Fr2Zn2Te3 (space group C2/m), (010) surface, 8.9 Å film by hybrid DFT (HSE06) (remark: doubtful: the cells may differ in a second way, such as a distortion that only some of them made, so their differences needn't come from the stated change) -> calculated smallest direct gap 2.475 eV
ThCr2Si2-type SrCo2Si2, (100) slab, 3.9-Å-thick slab by BLYP (remark: doubtful: it includes the strain energy of another functional's geometry) -> surface energy 1.15 J/m2
Hf4SeS (space group P-6m2), Zr substituting for Hf (3-fold site), 1 in 16 by DFT (r2SCAN) -> substitution energy -0.11 eV
monoclinic Sb6Se6Te2S (space group Cm, no. 8) by HSEsol (remark: doubtful: it includes the strain energy of another functional's geometry) -> energy of mixing from Sb2Se2Te and Sb2Se2S in the R3m structure 0.164 meV/atom